Mo2SSeTe2 in P3m1; HSE06@PBE; calculated Eg^dir 0.988 eV
MnSr2TeO6 in C2/m; PET-OMat-S (machine-learned potential); VRH shear modulus G 47.23 GPa; Young's modulus (Voigt–Reuss–Hill average) 125.1 GPa; VRH Poisson's ratio 0.324; longitudinal acoustic velocity (polycrystalline average) 5.710 km/s; S-wave velocity of the polycrystalline material 2.912 km/s; Debye characteristic temperature from elastic data 407.7 K
Pb2Ge2Se2TeS in Pm; rVV10; harmonic mean of the directional hole effective masses 0.342 m0
Hf3C2N in C2/m, (010)-plane biaxial strain: +2.25%; r2SCAN; d_max from Hf to its first coordination shell 2.363 angstrom; out-of-plane strain ε⊥ for the (010) orientation -0.967 %
ZrTa5C6 in P-3m1, -3% biaxial strain in the (0001) plane, other dimensions held; r2SCAN; mean density of states in a window of roughly ±0.4 eV centred on EF 0.271 states/eV per atom; strain-induced change in total energy 52.73 meV atom⁻¹; avg. in-plane stress (+ = tension) -26.20 GPa
ZnCdMg2O4 in Amm2; HSE06; calculated Eg^dir 2.993 eV
CoRh in P3m1; PBE; mean density of states in a window of roughly ±0.4 eV centred on EF 1.186 states/eV per atom; spin polarization P close to the Fermi level -9.19 %; max. atomic spin moment ms 1.876 μB
zinc-blende ZnS; PBE; calculated Eg^dir 2.015 eV [experimental value: band gap 3.7 eV (zinc blende)]